First-principles data

the (11-20) Mg5Zn surface (P-6m2) (slab thickness = 6.3 Å) was studied in r2SCAN meta-GGA, where its WF equals 3.35 eV.
Within HSE12, a sheet of ScHfTe4 (P2/m) (3 layers thick) is found to have a WF of 5.94 eV.
Within r2SCAN meta-GGA, a (100) film of FeCo4Ge (about 15 Å thick, orientation given in the ordered crystal's axes, with platinum in place of the outermost cobalt) is found to have a WF of 5.02 eV.
Within HSEsol, the (101) BaMn2Bi2 surface (I4/mmm) (slab thickness = 4.3 Å) (remark: not the ground state; doubtful) is found to have a WF of 3.58 eV.
A sheet of TaCoTe2 (P21/c) (1 layer) was studied in r²SCAN+rVV10, where its WF equals 4.53 eV.
Within GGA-PBEsol, the (001) Ta2RuPt surface (C2/m) (slab thickness = 4.8 Å) is found to have a WF of 4.99 eV.
The (111) surface of AuGa2 (Fm-3m) (7.0 Å film) was studied in r²SCAN+rVV10, where its WF equals 4.31 eV.
A (110) film of HfZr2Ag (about 9 Å thick, with Sc for the outermost Zr) was studied in HSE06 hybrid DFT, where its WF equals 3.19 eV.
the (0001) AuCu2Sn4 surface (R-3m) (slab thickness = 8.9 Å) was studied in r2SCAN meta-GGA, where its WF equals 4.47 eV.
the (001) LaNiAu2 surface (Cmcm) (slab thickness = 3.7 Å) was studied in r2SCAN meta-GGA (remark: doubtful), where its WF equals 4.66 eV.
Within HSE06 hybrid DFT, the (100) Cs2NbCl4I2 surface (I4/mmm) (slab thickness = 7.7 Å) is found to have a WF of 4.56 eV.
Within vdW-DF-cx, the (100) NbSi2C3 surface (Imm2) (slab thickness = 9.4 Å) is found to have a WF of 4.26 eV.